Simulation summary

compound & space group & theory & result \\
\hline
Zn6CuRuSr2 & C2/m & DFT-HSE06 & volume per atom 21.3 A^3/atom \\
Mg3AuRh4 & P4/mmm & DFT (LDA) & DOS within ~0.4 eV of E_F 0.888 states/eV per atom \\